Calculations on InPtZn [Imma] (uniaxial strain ε = +1.2% along [001]) with LDA (VWN) yield a density of states N(E) averaged over approximately EF ± 0.2 eV of 0.331 states/eV per atom. Calculations on Ta3TiC4 [Pmmm] (uniaxial strain ε = -1.5% along [010]) with DFT-LDA (remark: doubtful: the k-mesh, or the interpolation on it, may be too coarse) yield a density of states N(E) averaged over approximately EF ± 0.2 eV of 0.316 states/eV per atom. With WC, we obtain for MnFeCoNi5 [P4/mmm] (on the lattice of MnFePtNi5) (remark: doubtful) a density of states N(E) averaged over approximately EF ± 0.2 eV of 0.941 states/eV per atom and a spin polarization around the Fermi energy of -34.26 %. Calculations on Ti4Si3Ge [P2/m] with DFT-LDA yield a density of states N(E) averaged over approximately EF ± 0.2 eV of 0.546 states/eV per atom. With DFT (PBEsol), we obtain for PtNi3GeSi3 [Pm] a density of states N(E) averaged over approximately EF ± 0.2 eV of 0.283 states/eV per atom. With revPBE+D3(BJ), we obtain for PbZnSe2 [R-3m] ((0001) in-plane biaxial strain of -3.6%, no out-of-plane cell relaxation) (remark: doubtful) a density of states N(E) averaged over approximately EF ± 0.2 eV of 0.074 states/eV per atom. Calculations on Ba2TiNbO6 [P4/mmm] (on the lattice of Sr2TiNbO6) with PW91 (remark: doubtful: the k-mesh, or the interpolation on it, may be too coarse) yield a density of states N(E) averaged over approximately EF ± 0.2 eV of 0.186 states/eV per atom. Calculations on MgAg2Al [Fm-3m] with r2SCAN meta-GGA yield a density of states N(E) averaged over approximately EF ± 0.2 eV of 0.196 states/eV per atom and a Fermi velocity averaged over the Fermi surface of 13.76 10⁵ m/s. With DFT (PBEsol), we obtain for cobalt monoantimonide (CoSb) [P63/mmc] (lattice parameters set to CoAs values) a density of states N(E) averaged over approximately EF ± 0.2 eV of 0.449 states/eV per atom, a Fermi velocity averaged over the Fermi surface of 6.657 10⁵ m/s and a maximum spin magnetic moment on a single atom of 0.000 μ_B. Calculations on Sm2AuAgSb4 [P-4m2] with DFT (PBEsol) (remark: not the ground state) yield a density of states N(E) averaged over approximately EF ± 0.2 eV of 2.157 states/eV per atom, a spin polarization around the Fermi energy of 79.41 % and a maximum spin magnetic moment on a single atom of 5.526 μ_B. With DFT-LDA, we obtain for Co2CuSn [F-43m] (at 1.5 GPa) a density of states N(E) averaged over approximately EF ± 0.2 eV of 1.522 states/eV per atom, a Fermi velocity averaged over the Fermi surface of 2.138 10⁵ m/s, a spin polarization around the Fermi energy of -71.01 % and a maximum spin magnetic moment on a single atom of 1.303 μ_B. With r2SCAN meta-GGA, we obtain for Ni3Zn3Ge2 [Pmm2] (shear strain of +2.25% between the [001] and [010] directions) a density of states N(E) averaged over approximately EF ± 0.2 eV of 0.373 states/eV per atom, a strain energy Es of 0.940 meV atom⁻¹ and a shear stress σs of 1.049 GPa. With DFT-LDA, we obtain for PtMoTe4 [P-6m2] a density of states N(E) averaged over approximately EF ± 0.2 eV of 0.456 states/eV per atom. With DFT (PBE), we obtain for Ni2AgSn2 [P3m1] a density of states N(E) averaged over approximately EF ± 0.2 eV of 0.389 states/eV per atom. With DFT (PBE), we obtain for indium(III) phosphide (InP) [P-6m2] a density of states N(E) averaged over approximately EF ± 0.2 eV of 0.480 states/eV per atom and a Fermi velocity averaged over the Fermi surface of 8.531 10⁵ m/s. Calculations on TiIr2NiSi4 [Pm] (shear strain of +2.25% between the [100] and [010] directions) with DFT (PBE) yield a density of states N(E) averaged over approximately EF ± 0.2 eV of 0.562 states/eV per atom, a strain energy Es of 0.679 meV atom⁻¹ and a shear stress σs of 0.661 GPa. Calculations on CdCuO2 [P4/mmm] with DFT-LDA yield a density of states N(E) averaged over approximately EF ± 0.2 eV of 0.197 states/eV per atom and a Fermi velocity averaged over the Fermi surface of 6.049 10⁵ m/s. With DFT (PBE), we obtain for Mg2CdPb [Pmm2] (-2% (100) biaxial strain) (remark: doubtful: the k-mesh, or the interpolation on it, may be too coarse) a density of states N(E) averaged over approximately EF ± 0.2 eV of 0.370 states/eV per atom and a Fermi velocity averaged over the Fermi surface of 9.547 10⁵ m/s. Calculations on InGaPSb [P3m1] with PBEsol+D3(BJ) yield a density of states N(E) averaged over approximately EF ± 0.2 eV of 0.157 states/eV per atom and a Fermi velocity averaged over the Fermi surface of 3.376 10⁵ m/s. Calculations on Sn2GeC [P-4m2] (at 6 GPa) with DFT-LDA yield a density of states N(E) averaged over approximately EF ± 0.2 eV of 0.112 states/eV per atom. With DFT (PBE), we obtain for Pd2Cu3 [P4/mmm] (remark: doubtful) a density of states N(E) averaged over approximately EF ± 0.2 eV of 0.396 states/eV per atom. Calculations on Ba2CuTe3 [P-6] with PW91 yield a density of states N(E) averaged over approximately EF ± 0.2 eV of 0.939 states/eV per atom. With DFT-LDA, we obtain for Zn3GeO4 [Cm] (lattice parameters set to Sn3GeO4 values) (remark: doubtful) a density of states N(E) averaged over approximately EF ± 0.2 eV of 0.082 states/eV per atom. Calculations on TaMoCN [R3m] with DFT (PBE) yield a density of states N(E) averaged over approximately EF ± 0.2 eV of 0.345 states/eV per atom and a Fermi velocity averaged over the Fermi surface of 5.774 10⁵ m/s.